1. Pb2SbPO6 [Pmm2]: DFT-PBEsol crystallographic density D_x 7.520 g/cc, average nearest-neighbour interatomic distance 1.927 Å, unit-cell parameter a 4.113 Å, unit-cell edge length b 7.304 Å, c 4.874 Å, average distance from the P site to its 5 nearest neighbors 1.762 Å
2. Nb2Ta3Ru3 [R-3m, #166], at a pressure of 6 GPa: PW91 average volume per atom 16 Å³/atom
3. CoRu2Ni [P-6m2, #187], in the unit cell of MoRu2Ni: DFT-PBE average nearest-neighbour interatomic distance 2.627 Å, average distance from the Co site to its 12 nearest neighbors 2.674 Å
4. ZrSnSe4 [P2/m]: DFT (LDA) DOS within ~0.2 eV of E_F 0.275 states/eV per atom